DFT results

Pt2S3Te (space group P3m1), As substituting for S (site 2 of 3), 1 in 12 / PBE+D3(BJ) / DOS near EF (about ±0.4 eV): 0.295 states/eV per atom
TiSeS (space group P-3m1), neutral S vacancy (VS), 24-atom cell / optB88-vdW (remark: doubtful) / DOS near EF (about ±0.4 eV): 0.485 states/eV per atom
AuCd (space group R-3m) / WC / DOS near EF (about ±0.4 eV): 0.278 states/eV per atom
ScZnSi (space group P-6m2), Ga replacing Si (GaSi), 1 in 12 / PBE / DOS near EF (about ±0.4 eV): 0.423 states/eV per atom
Ta2AgAl5 (space group P4/mmm), Hg substituting for Al (next to 2 Ag, 6 Al and 4 Ta), 1 in 20 / revPBE / DOS near EF (about ±0.4 eV): 0.538 states/eV per atom
CSi₅ (space group P-6m2), B replacing Si (BSi) (site 1 of 5), 10% B / LDA / DOS near EF (about ±0.4 eV): 0.161 states/eV per atom
ordered Hf₀.₅Zr₀.₅N (space group C2/m), C replacing N (CN) (next to 2 Hf and 4 Zr), 25% C / PBEsol / DOS near EF (about ±0.4 eV): 0.276 states/eV per atom
ordered Ge₀.₇₅Sn₀.₂₅ (space group P-4m2), neutral Sn self-interstitial (Snᵢ), 32-atom cell / PBE / DOS near EF (about ±0.4 eV): 0.144 states/eV per atom